Computed values

surface-hydroxylated m-ZrO2(-111) (4.5 OH_br/nm²), surface O atom (bonded to H and Zr, and to Si of the adsorbate; 0.5 Å above the adsorbate-free surface's top heavy atom) beside reacted SiH2Cl2 (split into SiH2 (on O) and 2 × Cl (on Zr)), adsorption density 0.75 nm⁻² by r2SCAN ΔSCF on r2SCAN+rVV10 geometries (remark: its lab check passed, but had no case like this; other products may be lower) -> EB(O 1s) (adsorbate-free surface E_vac = 0, calibrated to one experimental line) 537.59 eV, O 1s core-level shift with respect to the substrate line 2.93 eV, O 1s BE shift from the substrate line (initial-state part only) 1.45 eV, O 1s core-level shift from the substrate line (final-state part only) 1.48 eV
α-cristobalite SiO2(101) with 4.9 single silanols per nm², O atom (in C2H8GaHfO3; bonded to Ga and Hf; accepting an H bond from O) of the adsorbed product of the step Hf-O-H* + GaMe3 → Hf-O-GaMe2* + CH4 (earlier: HfCl4 binds at O-H and loses Cl as HCl, then H2O replaces the grafted group's Cl with OH, releasing HCl (three times)), coverage 0.61 per nm² by r2SCAN ΔSCF on r2SCAN+rVV10 geometries (remark: its lab check passed, but had no case like this; the product may have lower forms) -> EB(O 1s) (adsorbate-free surface E_vac = 0, calibrated to one experimental line) 535.75 eV, O 1s core-level shift with respect to the substrate line -2.22 eV, O 1s BE shift from the substrate line (initial-state part only) -1.19 eV, O 1s core-level shift from the substrate line (final-state part only) -1.03 eV